{"compound": "Sn2CdHgSe4", "space_group": "Pm", "method": "SCAN0", "computed VBM–CBM gap [eV]": 1.60}
{"compound": "ZnAgYLa", "space_group": "P4mm", "system": "(110) facet, 5.1 Å film", "method": "HISS+SOC", "computed VBM–CBM gap [eV]": 0.00}
{"compound": "BiGaPt2Hf2", "space_group": "I-42d", "system": "(110) facet, 6.7 Å film", "method": "HSE12", "computed VBM–CBM gap [eV]": 0.00}
{"compound": "TiCuGe", "space_group": "I4/mmm", "method": "r²SCAN", "computed VBM–CBM gap [eV]": 0.00}
{"compound": "SnAg2Te3", "space_group": "Fdd2", "system": "(010) facet, 20.3 Å film", "experiment": "bulk SnAg2Te3 (phase not stated): band gap = 0.08 eV (thermal gap, transport)", "method": "HISS", "computed VBM–CBM gap [eV]": 0.87}
{"compound": "AuPtFe2", "space_group": "P4/mmm", "system": "(110) facet, 7.6 Å film", "method": "PBEsol", "computed VBM–CBM gap [eV]": 0.00}
{"compound": "ZnSnO2", "space_group": "Pm", "system": "(010) facet, 15.3 Å film", "method": "HSE06", "computed VBM–CBM gap [eV]": 1.81}
{"compound": "NiPt2Co", "space_group": "R-3m", "system": "(11-20) facet, 4.0 Å film", "method": "vdW-DF-cx", "computed VBM–CBM gap [eV]": 0.00}
{"compound": "Ag3Br2Cl2", "space_group": "P-1", "system": "(100) facet, 7.8 Å film", "method": "mBEEF", "computed VBM–CBM gap [eV]": 0.28}
{"compound": "CaRbCl3", "space_group": "P4/mbm", "method": "HSE06", "computed VBM–CBM gap [eV]": 6.55}
{"compound": "NbMoWC3", "space_group": "Pm", "method": "MS-B86bl", "computed VBM–CBM gap [eV]": 0.00}
{"compound": "AuNa2Rb3Sb2", "space_group": "R-3m", "method": "r2SCAN+D4", "computed VBM–CBM gap [eV]": 1.25}
{"compound": "WTaN", "space_group": "P31m", "method": "MS-PBEl", "computed VBM–CBM gap [eV]": 0.00}
{"compound": "MgBa2AsSb", "space_group": "Cmc21", "system": "(100) facet, 9.5 Å film", "method": "HISS+SOC", "computed VBM–CBM gap [eV]": 1.32}
{"compound": "Sn2AgPd2", "space_group": "P-3m1", "system": "(10-10) facet, 3.9 Å film", "method": "r²SCAN", "computed VBM–CBM gap [eV]": 0.00}
{"compound": "MgHgTe2", "space_group": "Pmn21", "method": "SCAN+rVV10", "computed VBM–CBM gap [eV]": 0.62}
{"compound": "CuPd2Ca2", "system": "thin (100)-oriented layer, about 7 Å thick (on the ordered crystal's own axes)", "method": "r²SCAN", "computed VBM–CBM gap [eV]": 0.00}
{"compound": "ZrBrCl", "space_group": "R3m", "system": "nanosheet, 1 layer", "method": "HSE06+D3(BJ)", "computed VBM–CBM gap [eV]": 1.46}
{"compound": "In2Ti5Sb", "space_group": "I4/mmm", "method": "HSE12s", "computed VBM–CBM gap [eV]": 0.00}
{"compound": "CuAg8", "system": "thin (100)-oriented layer, about 9 Å thick ({731} on the underlying cubic axes)", "method": "WC", "computed VBM–CBM gap [eV]": 0.00}
{"compound": "Li4SnO4", "space_group": "Cmcm", "method": "GW (G0W0@HSE06)", "computed VBM–CBM gap [eV]": 5.71}
{"compound": "Ga3Al3In2Te4S4", "space_group": "Cm", "method": "LC-ωPBE+SOC", "computed VBM–CBM gap [eV]": 4.41}
{"compound": "NiMoSrP2", "space_group": "I-4m2", "system": "(100) facet, 7.8 Å film", "method": "HISS", "computed VBM–CBM gap [eV]": 0.00}
{"compound": "Zr3CAs", "space_group": "Cmcm", "system": "(110) facet, 13.3 Å film", "method": "HSE06", "computed VBM–CBM gap [eV]": 0.00}
{"compound": "NbCs2Br2I4", "space_group": "C2/m", "system": "(110) facet, 20.4 Å film", "method": "r²SCAN", "computed VBM–CBM gap [eV]": 0.00}
{"compound": "Cu4Pt", "space_group": "I4/mmm", "system": "(110) facet, 7.7 Å film", "method": "r²SCAN", "computed VBM–CBM gap [eV]": 0.00}
{"compound": "Sr2Ir2Sn", "space_group": "C2/c", "system": "(100) surface, 9.9 Å film", "method": "HISS", "computed VBM–CBM gap [eV]": 0.00}
{"compound": "MgBaAsH", "space_group": "P4/nmm", "system": "(100) facet, 11.0 Å film", "method": "HSE06", "computed VBM–CBM gap [eV]": 2.03}
{"compound": "VO", "space_group": "P4/nmm", "system": "(100) facet, 12.6 Å film", "method": "HSE06", "computed VBM–CBM gap [eV]": 0.00}
{"compound": "WTi2ZrN2", "space_group": "Amm2", "system": "(010) facet, 3.5 Å film", "method": "PBEsol+DMFT", "computed VBM–CBM gap [eV]": 0.00}
{"compound": "Pd2LaSrAs2", "space_group": "P-3m1", "method": "PBEsol", "computed VBM–CBM gap [eV]": 0.00}
{"compound": "V2Se3", "space_group": "P-1", "system": "(010) facet, 13.2 Å film", "method": "PBEsol", "remark": "not the ground state", "computed VBM–CBM gap [eV]": 0.00}